DFT results

* Pbcn ZrO2 (110) slab in vacuum (4 cation layers), indices based on a 5.0 × 5.6 × 5.2 Å unit cell, bare surfaces: one-shot HSE06 on r2SCAN+rVV10 orbitals and geometries (remark: not checked against measurements) bulk energy of the parent phase with respect to monoclinic P21/c bulk 108.6 meV per cation
* substrate-free HfO2 film with a thickness of 3 cation layers, cut parallel to the (111) plane of the polar Pca21 crystal, polar c axis, optimized in-plane lattice constants, as-cut surface areas used, unpassivated: r2SCAN on r2SCAN+rVV10 geometries (remark: not checked against measurements) bulk energy of the parent phase with respect to monoclinic P21/c bulk 61.7 meV per cation, ΔE_vac (P+ surface minus P− surface) -1.39 eV